DFT results

HSE06 predicts that AlAs$_{7}$Ga$_{6}$InSb (space group Cm, #8) has a crystal density of 5.163 g/cc, a mean NN distance of 2.483 Å, a cell length a of 13.43 Å, a unit-cell edge length b of 8.171 Å, a unit-cell parameter c of 7.072 Å and a β angle of the conventional unit cell of 90.03 degrees.
HISS predicts that a (11-20)-oriented Au$_{2}$BiSn surface (space group P-6m2, #187) (film thickness 4.5 Å) (remark: doubtful: it includes the strain energy of another functional's geometry) has a specific surface energy of 0.50 J/m2.
TM gives Rb2TlBr3 (space group Immm) (remark: doubtful: it includes the strain energy of another functional's geometry) a ΔH$_{f}$ of -1.59 eV atom⁻¹.
PBEsol+D3(BJ) gives B$_{2}$MgS$_{4}$ (space group I4/m, #87) a calculated E$_{g}$ of 2.11 eV.
LDA predicts that BaLi$_{2}$SSeSiTe$_{2}$ (space group Cm, #8) has an electron effective mass of 0.37 m_0.
r2SCAN gives CO$_{2}$Zr$_{6}$ (space group P-31m, #162) an electronic density of states near the Fermi level (within about 0.2 eV) of 0.780 states/eV per atom.
PBEsol predicts that a (1 0 0)-oriented LiO$_{4}$PZn surface (space group I-4, #82) (film thickness 9.5 Å) has an electron affinity of 3.81 eV.
PBEsol predicts that a neutral aluminum-site vacancy (site 6 of 6) in Al$_{3}$As$_{4}$Ga (space group P3m1, #156) (periodic cell with 64 atoms) has a max. atomic spin moment m$_{s}$ of 0.232 Bohr magnetons.
r²SCAN+SOC predicts that WPt6Zn (space group P4/mmm) has an electronic density of states near the Fermi level (within about 0.4 eV) of 0.531 states/eV per atom.
r2SCAN gives substitutional germanium on the arsenic site in As$_{2}$BaO$_{11}$Ta$_{2}$ (space group R-3m, #166) (12.5% Ge substitution) (remark: doubtful: the cell's symmetry or starting geometry may have kept it from a lower structure) a max. atomic spin moment m$_{s}$ of 0.477 Bohr magnetons.
r2SCAN gives a (0 1 0)-oriented As$_{2}$Ga$_{3}$In$_{2}$Sb$_{3}$ surface (space group Imm2, #44) (film thickness 8.6 Å) a mean NN distance of 2.596 Å, a slab thickness d between the centres of the outermost atoms of 7.589 Å and a closest atom–atom distance of 2.431 Å.
PBEsol gives KLiTe$_{2}$Zn (space group I-4m2, #119) an incompressibility of 24 GPa.
r2SCAN predicts that WGe2 (space group I4/mmm) has a cell length a of 3.323 Å and a unit-cell parameter c of 8.181 Å. When WGe2 (I4/mmm) is measured, a = 3.337, c = 8.276 Å (MoSi2 type, W-rich limit of homogeneity range, quenched from 77 kbar synthesis, X-ray powder diffraction).
HSE06 gives NiRhCo8Pt (space group Cm) (remark: doubtful: it includes the strain energy of another functional's geometry) a ΔH$_{f}$ of -0.21 eV atom⁻¹.
WC gives Ag$_{2}$BaIn$_{2}$ (space group P4/nmm, #129) (remark: doubtful: it includes the strain energy of another functional's geometry) a ΔH$_{f}$ of -0.32 eV atom⁻¹.
HSE06 gives a neutral molybdenum-site vacancy (site 2 of 4) in Mo$_{4}$STe$_{7}$ (space group P1, #1) (vs. pure elements, 24 atoms/cell) (remark: doubtful: it includes the strain energy of another functional's geometry) a formation enthalpy of 3.62 eV.
optB88-vdW predicts that AsSbSc$_{2}$ (space group C2/m, #12) has a calculated E$_{g}$ of 0.00 eV.
vdW-DF3-opt2 gives a (1 0 0)-oriented CaGePt$_{2}$Si surface (space group P4/nmm, #129) (film thickness 8.5 Å) an E$_{vac}$ − E$_{F}$ of 4.40 eV.
r²SCAN+SOC gives substitutional chlorine on the tellurium site in HgMgTe$_{2}$ (space group I-42d, #122) (1 out of 20) (remark: doubtful: it includes the strain energy of another functional's geometry) an energy of substitution of -0.43 eV.
r2SCAN predicts that AsNiPZr$_{2}$ (space group P6$_{3}$/mmc, #194) has a cell length a of 3.793 Å, a unit-cell parameter c of 13.43 Å, a crystal density of 6.891 g/cc, a mean NN distance of 2.490 Å and a closest atom–atom distance of 2.190 Å.
r²SCAN+rVV10 gives substitutional tellurium on the copper site in AgCu$_{2}$PS$_{4}$ (space group Pmn2$_{1}$, #31) (1 out of 8) a M$_{tot}$ per cell of 1 Bohr magnetons and a max. atomic spin moment m$_{s}$ of 0.227 Bohr magnetons.
PBEsol predicts that MnIr5 (space group P2/m) has a total magnetic moment per atom of 0.30 Bohr magnetons per atom.
PBEsol gives As$_{2}$GaIn$_{4}$P$_{3}$ (space group Imm2, #44) (remark: without LO-TO splitting) a highest phonon wavenumber at q = 0 (without LO–TO splitting) of 343 cm-1.
WC gives AuBaIn$_{2}$Si (space group Fmm2, #42) an electronic density of states near the Fermi level (within about 0.4 eV) of 0.364 states/eV per atom.